First-principles data

Calculations on the splitting of the Si–N linkage of Si(OSiH3)(NH2)2-NHSiH3 (a molecular model of silicon oxynitride) by the H2PO4⁻ anion in aqueous media (3 additional explicit water molecules, 1 M etchant, associative mechanism) with r2SCAN-D4/SMD//B3LYP-D4 (remark: this method missed its lab check; ωB97M-V's Si-N barriers are far below those from measured etch rates) yield a ΔG‡(25 °C, largest rise from reactants or any earlier minimum) of 31.1 kJ mol⁻¹ and a log10 k (Eyring, per bond, k in s⁻¹, 25 °C, 1 M etchant) of 7.3.